First-principles data

crystal	system	functional	remark	result
the aqueous equilibrium [Ni(H2O)6]²⁺ + C5H7O2⁻ ⇌ [Ni(C5H7O2)(H2O)4]⁺ + 2 H2O	ligand, in any protonation state: acetylacetonate	r2SCAN-D4/SMD//B3LYP-D4 with 12 explicit outer waters	the same calculation in ωB97M-V/SMD missed its lab check; the method's mean absolute error on like measurements is 1.9 log units	log10 of the binding constant at 25 °C 10.6
solution-phase equilibrium C2H4NO2⁻ + [Ba(H2O)9]²⁺ ⇌ [Ba(C2H4NO2)(H2O)8]⁺ + H2O (solvent: water)	ligand, in any protonation state: glycinate	r2SCAN-D4/SMD//B3LYP-D4 with 12 explicit outer waters	the same calculation in ωB97M-V/SMD missed its lab check; the method's mean absolute error on like measurements is 1.9 log units	log10 of the binding constant at 25 °C -1.0
aqueous complex formation ([Ni(C2H8N2)(H2O)4]^2+ + C2H8N2 = [Ni(C2H8N2)2(H2O)2]^2+ + 2 H2O)	ligand, in any protonation state: ethylenediamine	ωB97M-V/SMD//B3LYP-D4 with 12 explicit outer waters	this method missed its lab check; the method's mean absolute error on like measurements is 1.8 log units; a structure keeps a stray imaginary mode	log10 of the binding constant at 25 °C 9.7; standard Gibbs energy of reaction at 25 °C -55.6 kJ/mol
complexation equilibrium [Cu(H2O)4]⁺ + C3H6NO2⁻ ⇄ [Cu(C3H6NO2)(H2O)] + 3 H2O in water	ligand, in any protonation state: L-alaninate	ωB97M-V/SMD//B3LYP-D4 with 12 explicit outer waters plus a DLPNO-CCSD(T) correction found without them	the same calculation in ωB97M-V/SMD missed its lab check; the method's mean absolute error on like measurements is 2.3 log units	log10 of the binding constant at 25 °C 8.9
formation of [Fe(CN)(H2O)5]²⁺ from [Fe(H2O)6]³⁺ and CN⁻ in aqueous solution with release of H2O	ligand, in any protonation state: cyanide	LC-ωPBE-D3(BJ)/SMD//B3LYP-D4 with no outer waters	the same calculation in ωB97M-V/SMD missed its lab check; the method's mean absolute error on like measurements is 8.8 log units	log10 of the binding constant at 25 °C 14.3
complexation equilibrium [Cu(H2O)4]⁺ + C5HF6O2⁻ ⇄ [Cu(C5HF6O2)(H2O)2] + 2 H2O in water	ligand, in any protonation state: hexafluoroacetylacetonate	PBE0-D3(BJ)/SMD//B3LYP-D4 with 12 explicit outer waters	the same calculation in ωB97M-V/SMD missed its lab check; the method's mean absolute error on like measurements is 2.2 log units	log10 of the binding constant at 25 °C 3.9
the aqueous equilibrium [Ru(NH3)3(H2O)3]³⁺ + NH3 ⇌ [Ru(NH3)4(H2O)2]³⁺ + H2O	-	PBE0-D3(BJ)/SMD//B3LYP-D4 with no outer waters	the same calculation in ωB97M-V/SMD missed its lab check; the method's mean absolute error on like measurements is 8.8 log units	log10 of the binding constant at 25 °C 10.8
ligand substitution [Mg(H2O)6]²⁺ + C4H4O6²⁻ ⇄ [Mg(C4H4O6)(H2O)5]⁰ + H2O in aqueous medium	ligand, in any protonation state: L-tartrate	PBE0-D3(BJ)/SMD//B3LYP-D4 with no outer waters	the same calculation in ωB97M-V/SMD missed its lab check; the method's mean absolute error on like measurements is 8.8 log units	log10 of the binding constant at 25 °C 7.6
the aqueous equilibrium [Al(H2O)6]³⁺ + NO2⁻ ⇌ [Al(NO2)(H2O)5]²⁺ + H2O	ligand, in any protonation state: nitrite	ωB97M-V/SMD//B3LYP-D4 with 12 explicit outer waters	this method missed its lab check; the method's mean absolute error on like measurements is 1.8 log units	log10 of the binding constant at 25 °C 1.6; standard Gibbs energy of reaction at 25 °C -9.0 kJ/mol
formation of [Ce(C2H4NO2)(H2O)7]²⁺ from [Ce(H2O)8]³⁺ and C2H4NO2⁻ in aqueous solution with release of H2O	ligand, in any protonation state: glycinate	ωB97M-V/SMD//B3LYP-D4 with no outer waters	this method missed its lab check; the method's mean absolute error on like measurements is 8.1 log units	log10 of the binding constant at 25 °C 8.0; standard Gibbs energy of reaction at 25 °C -45.9 kJ/mol
[Hg(NH3)2(H2O)3]²⁺ + NH3 ⇌ [Hg(NH3)3(H2O)2]²⁺ + H2O in water	-	DLPNO-CCSD(T)/CBS//B3LYP-D4 plus ωB97M-V/SMD solvation with no outer waters	the same calculation in ωB97M-V/SMD missed its lab check; the method's mean absolute error on like measurements is 9.5 log units	log10 of the binding constant at 25 °C 2.8
the aqueous equilibrium [Ga(H2O)6]³⁺ + C4H4NO2⁻ ⇌ [Ga(C4H5NO2)(OH)(H2O)4]²⁺ + H2O	ligand, in any protonation state: succinimidate	PBE0-D3(BJ)/SMD//B3LYP-D4 with 12 explicit outer waters	the same calculation in ωB97M-V/SMD missed its lab check; the method's mean absolute error on like measurements is 2.2 log units; a structure keeps a stray imaginary mode	log10 of the binding constant at 25 °C 5.7